{"formula": "dissociation of adsorbed CH₃CH₂CH₃ into CH₃CHCH₃* and H* on Al-terminated Ni₂Al₃(101̄1)", "xc": "r2SCAN+rVV10//rev-vdW-DF2", "remark": "the same calculation in rev-vdW-DF2 missed its lab check", "forward activation barrier from the adsorbed reactant [eV]": 1.08, "transition-state energy relative to the gas-phase reactant [eV]": 0.78}
{"formula": "reaction Mo((CH3)3CN)2(N(CH3)2)2* → Mo((CH3)3CN)2(CH3NCH2)(N(CH3)2)* + H* on Mo(321) precovered with 1.8 (CH3)3CN per nm²", "case": "periodic surface cell of 1.67 square nanometres", "xc": "harmonic transition-state theory on r2SCAN+rVV10//rev-vdW-DF2", "remark": "the same calculation in rev-vdW-DF2 missed its lab check on clean surfaces' barriers; it may split as it lands; may be too fast, as any rise to the separated fragments isn't counted", "log10 k_fwd (s⁻¹) at 200 °C": 10.1, "log10 k_fwd (s⁻¹) at 300 °C": 10.4, "log10 k_fwd (s⁻¹) at 400 °C": 10.7}
{"formula": "gaseous SiMe3(NMe2)", "case": "name: (dimethylamino)trimethylsilane (DMATMS)", "xc": "G0W0@ωB97X-D3(BJ)//ωB97X-D3(BJ)", "binding energy of occupied level 1 counted down from the HOMO, degenerate levels counted once [eV]": 8.4, "binding energy of occupied level 2 counted down from the HOMO, degenerate levels counted once [eV]": 10.9, "binding energy of occupied level 3 counted down from the HOMO, degenerate levels counted once [eV]": 11.8, "binding energy of occupied level 4 counted down from the HOMO, degenerate levels counted once [eV]": 12.9, "binding energy of occupied level 5 counted down from the HOMO, degenerate levels counted once [eV]": 13.7, "binding energy of occupied level 6 counted down from the HOMO, degenerate levels counted once [eV]": 14.1}
{"formula": "2H-WS₂", "case": "V_S, M_tot = 0 μ_B at q = 0, M_tot = 1 μ_B at q = -1", "xc": "DD-r2SCAN", "remark": "such values missed their lab check", "luminescence band width at 0 K for capture of an electron by the defect with charge 0 [eV]": 0.10, "full width at half maximum of the emission band at 0 K for hole capture at charge -1 [eV]": 0.09}